IrAg2Zn5 [C2/m], neutral Zn-on-Ag antisite, 32-atom cell / vdW-DF-cx / density of states within about 0.4 eV of the Fermi level 0.282 states/eV per atom
Pd3Au2In2Sn [R3m], Pt_Pd (next to 4 Au, 4 In and 3 Pd), 8.33% Pt doping / PBEsol / density of states within about 0.4 eV of the Fermi level 0.346 states/eV per atom
SrCa2Zn2 [P4/mbm], Cd_Ca, 6.25% Cd doping / HISS / density of states within about 0.4 eV of the Fermi level 0.581 states/eV per atom
RuNi3Si8 [Fmmm], As_Si, site fraction 1/16 / optB88-vdW / density of states within about 0.4 eV of the Fermi level 0.221 states/eV per atom
Sn3Te2S2 [P-1], Se_Te, site fraction 1/10 / r²SCAN / density of states within about 0.4 eV of the Fermi level 0.341 states/eV per atom
La2ZrPd9 [P4/mmm] / PBEsol / density of states within about 0.4 eV of the Fermi level 0.237 states/eV per atom
CaCd2 [P6_3/mmc] / optB88-vdW / density of states within about 0.4 eV of the Fermi level 0.478 states/eV per atom
V4CP2N [P-3m1], O_N, site fraction 1/4 / optB88-vdW / density of states within about 0.4 eV of the Fermi level 0.652 states/eV per atom